Simulation summary

CsAgAuTaTe4 (Ama2) by r2SCAN meta-GGA => net magnetic moment μ 0.00 μB per atom
monoclinic Ru4AgLaO12 (C2/m, No. 12) by r2SCAN meta-GGA => net magnetic moment μ 0.00 μB per atom
delafossite CuYO2 (R-3m, No. 166) by r2SCAN meta-GGA => net magnetic moment μ 0.00 μB per atom
tetragonal Cu3Si (I4/mmm, No. 139) by DFT (PBEsol) => net magnetic moment μ 0.00 μB per atom
Co3PtH2 (R-3m) by r2SCAN meta-GGA => net magnetic moment μ 0.83 μB per atom
orthorhombic MgBi2O2F4 (Pbca, No. 61) by HSE06 hybrid DFT => net magnetic moment μ 0.00 μB per atom
monoclinic ZrHfS6 (Pm, No. 6) by HSE06+D3 => net magnetic moment μ 0.00 μB per atom
Ca4YO5 (I4/m) by r2SCAN meta-GGA => net magnetic moment μ 0.00 μB per atom
RbAgAu4 (Cmmm) by r2SCAN meta-GGA => net magnetic moment μ 0.00 μB per atom
BaNi4F12 (I4/mmm) by r2SCAN meta-GGA => net magnetic moment μ 0.00 μB per atom
TiTa3C2 (Pm) by r2SCAN meta-GGA => net magnetic moment μ 0.00 μB per atom
cubic Re2WSi (Fm-3m, No. 225) by HSE06 hybrid DFT => net magnetic moment μ 0.00 μB per atom
orthorhombic Ni2MgH4 (Cmcm, No. 63) by DFT (PBEsol) => net magnetic moment μ 0.00 μB per atom
orthorhombic SnAg2BaTe4 (I222, No. 23) by r2SCAN meta-GGA => net magnetic moment μ 0.00 μB per atom
hexagonal Sn3Ra (P63/mmc, No. 194) by r2SCAN meta-GGA => net magnetic moment μ 0.00 μB per atom
monoclinic V2MgF6 (C2/m, No. 12) by r2SCAN meta-GGA => net magnetic moment μ 0.00 μB per atom